crystal & symmetry & system & method & result \\
\hline
TaNb2VN4 & #156 & (11-20) surface, 5.8 Å thick & PBEsol+DMFT & largest lasting magnetic moment of any d shell in the paramagnetic regime 0.670 μ_B; largest unscreened (instantaneous) d-shell local moment 1.841 μ_B; quasiparticle mass enhancement 1.307 \\
ScCoH3 & #63 & (100) surface, 5.2 Å thick & PBEsol+DMFT & largest lasting magnetic moment of any d shell in the paramagnetic regime 0.813 μ_B; largest unscreened (instantaneous) d-shell local moment 1.483 μ_B \\
Pd5AgP & P4/mmm & - & PBEsol+DMFT & largest lasting magnetic moment of any d shell in the paramagnetic regime 0.009 μ_B; largest unscreened (instantaneous) d-shell local moment 0.706 μ_B \\
NiSbAs & #31 & (010) surface, 9.8 Å thick & PBEsol+DMFT & largest lasting magnetic moment of any d shell in the paramagnetic regime 0.057 μ_B; largest unscreened (instantaneous) d-shell local moment 0.999 μ_B; quasiparticle mass enhancement 1.114 \\